Computed values

crystal	symmetry	system	theory	average outward displacement of the defect's nearest neighbors [Å]	largest displacement of a host atom [Å]
Ba2YInTe5	P21, no. 4	neutral Ba monovacancy (site 2 of 2), 36 atoms per supercell	r2SCAN	0.040	0.098